Simulation summary

[DFT-r2SCAN] YNi2Cu3 in #191: imaginary dielectric function ε2 (interband only) at 0.5 eV = 169, imaginary dielectric function ε2 (interband only) at 0.75 eV = 59, imaginary dielectric function ε2 (interband only) at 1 eV = 31, imaginary dielectric function ε2 (interband only) at 1.25 eV = 27, imaginary dielectric function ε2 (interband only) at 1.5 eV = 20, imaginary dielectric function ε2 (interband only) at 2 eV = 17
[r2SCAN+rVV10] BaMnGeS4 in #43: ΔHf = -1.29 eV per atom
[DFT-r2SCAN] Mg3Rh2Cd3 in P-62m: average Bader volume per Mg atom = 6.0 Å3, average Bader volume per Rh atom = 27.6 Å3, average Bader volume per Cd atom = 24.0 Å3
[DFT-r2SCAN] Mn2NiSi in #119: Ni local moment = 0.03 μ_B
[DFT-r2SCAN] TbNi2Si2 in #139: imaginary dielectric function ε2 (interband only) at 3 eV = 9.8, imaginary dielectric function ε2 (interband only) at 5 eV = 7.9
[r2SCAN+rVV10] C7H8O2S in #2: shortest C–H distance = 1.08 Å, shortest C–O distance = 1.23 Å, shortest C–C bond length = 1.37 Å, shortest C–S distance = 1.70 Å
[r2SCAN + spin-orbit coupling] SrCaNI in #160: VB spin splitting = 23 meV, spin splitting of the conduction band = 0.00 meV
[DFT-r2SCAN] Mg2AuGa8 in #123: elastic tensor component C11 = 88.8 GPa, elastic tensor component C12 = 40.9 GPa, elastic tensor component C13 = 56.5 GPa, elastic tensor component C33 = 77.1 GPa, elastic tensor component C44 = 1.9 GPa, elastic tensor component C66 = 6.2 GPa
[r2SCAN+U] CoGa2TeO6 in #15: me* at 20° from c = 1.2 m_0, electron effective mass at 20° from the normal to the bc plane = 2.7 m_0, electron effective mass along b = 8.3 m_0
[r2SCAN shifted to the HSE06 gap] BaCu2GeS4 in I-42m: long-wavelength refractive index = 2.53, ion-clamped dielectric constant = 6.39, RI at 589 nm = 2.74, long-wavelength Δn = 0.179, refractive-index anisotropy at 589 nm = 0.245, direct optical absorption onset E_onset at 1 μm⁻¹ = 2.66 eV
[DFT-r2SCAN] ScZnAlGe2 in #156 (remark: metallic, and in good metals electrons carry most of the heat): K/μ = 1.67, longitudinal elastic wave velocity (vl) = 5.47 km s⁻¹, transverse speed of sound = 3.16 km s⁻¹, average elastic wave velocity vm = 3.50 km s⁻¹, Debye temperature TD = 392 K, glass limit of κ_lat = 0.92 W m⁻¹ K⁻¹
[DFT-r2SCAN] ZrSnO4 in I41/a: O-site Vzz = 6.17 ×10²¹ V/m², (Vxx − Vyy)/Vzz at the O site = 0.31, size of the O NMR quadrupolar coupling CQ = 3.82 MHz, highest-frequency O NQR line = 1.13 MHz